Compound  Space group  Functional  Result
tetragonal TbS2  P4/nmm  r2SCAN  nearest neighbours (S–S) 2.74 Å; nearest neighbours (Tb–S) 2.84 Å
Bi2SbTe3  P-3m1  r2SCAN+rVV10  states at the Fermi level 0.026 per eV per atom
NaCa2TcH6  Fm-3m  r2SCAN  mean electron mass 1.00 m_e
monoclinic Y6AsP2Te3  C2/m  r2SCAN+rVV10  absorption of a small sphere in water (400 to 700 nm) 11 μm²/μm³; absorption of a small sphere in water (700 to 1350 nm) 14 μm²/μm³
Sr6Rh5O15  R32  r2SCAN  electron mass (in the ab plane) 35 m_e; electron mass (along c) 18 m_e
hexagonal Rb2CdZnP2  P-6m2  r2SCAN+rVV10  field gradient Vzz (Zn) 12.3 ×10²¹ V/m²; field gradient's asymmetry (Zn) 0.00; quadrupole coupling size (Zn) 36.2 MHz; highest NQR line (Zn) 10.8 MHz
orthorhombic CaFe3Si2O8(OH)  Pnma  r2SCAN+U  net moment 0.00 μB/atom
YAg2Ga2  I4/mmm  r2SCAN  plasma frequency 5.89 eV; rms Fermi velocity 7.53 ×10⁵ m/s; resistivity times mean free path 11.6 ×10⁻¹⁶ Ω m²; lowest plasma frequency 5.44 eV; highest plasma frequency 6.71 eV; resistivity times mean free path along best axis 9.08 ×10⁻¹⁶ Ω m²
monoclinic Gd2AlGe6  C2/m  r2SCAN  states at the Fermi level per eV per atom of its element (Gd 5d) 0.38; states at the Fermi level per eV per atom of its element (Gd 4f) 0.061; states at the Fermi level per eV per atom of its element (Al 3p) 0.064; states at the Fermi level per eV per atom of its element (Ge 4s) 0.042; states at the Fermi level per eV per atom of its element (Ge 4p) 0.16
tetragonal FePt6Al  P4/mmm  r2SCAN  field gradient Vzz (Fe) -0.98 ×10²¹ V/m²; field gradient's asymmetry (Fe) 0.36; field gradient Vzz (Al) -0.07 ×10²¹ V/m²; field gradient's asymmetry (Al) 0.31; quadrupole coupling size (Al) 0.265 MHz; highest NQR line (Al) 0.078 MHz
monoclinic Rb3Ce2AcTe6  C2/m  r2SCAN+rVV10  calculated least direct gap 1.08 eV; calculated band gap with spin-orbit coupling 1.01 eV
trigonal Hf3IrCu2  P-3m1  r2SCAN  interband ε2 (0.5 eV) 80; interband ε2 (0.75 eV) 64; interband ε2 (1 eV) 36; interband ε2 (1.25 eV) 39; interband ε2 (1.5 eV) 35; interband ε2 (2 eV) 16
orthorhombic CaRhSn  Pnma  r2SCAN  shear modulus 26.6 GPa; Young's modulus 72.3 GPa; Poisson ratio 0.36; density 6.66 g/cm³; hydrostatic bulk modulus 81.2 GPa; universal anisotropy index 0.57
monoclinic BaAgScTe3  P21/m  HSE06  calculated least direct gap 1.03 eV; calculated band gap with spin-orbit coupling 0.77 eV; calculated least direct gap with spin-orbit coupling 0.83 eV
SrIrAl2  R3m  r2SCAN  interband ε2 (3 eV) 5.4; interband ε2 (5 eV) 5.3
orthorhombic RbK2MgCl5  Immm  r2SCAN+rVV10  mean Bader charge (Rb) 0.88 e; mean Bader charge (K) 0.86 e; mean Bader charge (Mg) 1.74 e; mean Bader charge (Cl) -0.87 e
monoclinic Na2Sr3CeO6  C2/m  HSE06  calculated band gap 4.21 eV
orthorhombic Zr2Tc  Cmcm  r2SCAN  states at the Fermi level 0.67 per eV per atom
monoclinic La2B3C2  P2/m  r2SCAN  interband ε2 (0.5 eV) 25; interband ε2 (0.75 eV) 23; interband ε2 (1 eV) 24; interband ε2 (1.25 eV) 19; interband ε2 (1.5 eV) 16; interband ε2 (2 eV) 13
tetragonal HoFeSi  P4/nmm  r2SCAN  absorption of a small sphere in water (400 to 700 nm) 18 μm²/μm³; absorption of a small sphere in water (700 to 1350 nm) 6.4 μm²/μm³
orthorhombic NpO(PO4)  Pnma  r2SCAN+U  energy above hull 48 meV/atom; density 5.57 g/cm³
monoclinic ScHf3P4  P2/c  r2SCAN  nearest neighbours (Hf–P) 2.61 Å; nearest neighbours (Sc–P) 2.62 Å
CoCrWO6  P42nm  r2SCAN+U  mean electron mass 1.10 m_e
monoclinic PdNb2O6  C2/c  r2SCAN shifted to the HSE06 gap  refractive index at long wavelengths 2.33; electronic permittivity 5.42; refractive index at 589 nm 2.46; birefringence at long wavelengths 0.260; birefringence at 589 nm 0.364; Abbe number 9.9
orthorhombic LiTi3N4  Cmmm  r2SCAN  energy of formation -1.72 eV/atom
orthorhombic Mg6Pd2In  Immm  r2SCAN  nearest neighbours (Mg–Pd) 2.59 Å; nearest neighbours (Pd–In) 2.78 Å; nearest neighbours (Mg–In) 2.99 Å
tetragonal Sr2Mg3AlSn4  P-4m2  r2SCAN  states at the Fermi level 0.20 per eV per atom
orthorhombic Rb2NaGaAs2  Ibam  r2SCAN+rVV10  hole mass (along a) 0.61 m_e; hole mass (along c) 2.2 m_e; hole mass (along b) 8.0 m_e
monoclinic La6Pt5  C2/m  r2SCAN  unscreened plasma energy of free electrons 2.98 eV; least unscreened plasma energy over polarisations 2.73 eV; lowest plasmon 2.57 eV; width of clear window above plasmon 0.00 eV; plasmonic quality −ε1/ε2 at 633 nm 0.78; sunlight absorbed by an opaque piece 42 %
monoclinic C7H5CuN4S  P21/c  r2SCAN+rVV10  elastic constant (C46) 1.0 GPa
orthorhombic AgTaS3  Cmcm  r2SCAN  electrons per atom (filled shells, Ag 4d) 9.8; band centre from the Fermi level (filled shells, Ag 4d) -3.86 eV; electrons per atom (filled shells, Ta 5d) 3.6; electrons per atom (filled shells, S 3p) 4.5; band centre from the Fermi level (filled shells, S 3p) -3.90 eV
Sc2HfRh  Cmcm  r2SCAN  calculated band gap with spin-orbit coupling 0.00 eV